{"compound": "low-cristobalite SiO2(101) (single-silanol coverage: 4.9 nm⁻²)", "system": "band of the Si-O stretch of OH bonded to Hf and Si (one mode per cell) at the reacting site after the step O-HfBr3* + H2S → O-HfBr2(SH)* + HBr (earlier: HfBr4 binds at O-H and loses Br as HBr), supercell cross-section 1.6 nm²", "method": "rev-vdW-DF2", "remark": "not checked against measurements; the product may have lower forms", "IR band intensity per simulation cell (electric field along the surface normal) [km/mol]": 59}